First-principles data

[rev-vdW-DF2] 1T-NbTe2 [P-3m1]: density of states N(E) averaged over approximately EF ± 0.4 eV = 0.606 states/eV per atom
[GGA-PBEsol] Ru5Ir [P-62m], neutral Ru vacancy (next to 2 Ir and 10 Ru), 36-atom cell, Ir-rich: energy of formation = 2.8 eV
[HISS] HfTa₄Nb₅(101) [P4/mmm, #123], 9.7 Å film (remark: doubtful: it includes the strain energy of another functional's geometry): specific surface energy = 2.4 J/m^2
[GGA-PBEsol] Ga₃PAsSb [P3m1, #156], germanium replacing phosphorus (site 1 of 2), 1 in 8: substitution energy = 0.7 eV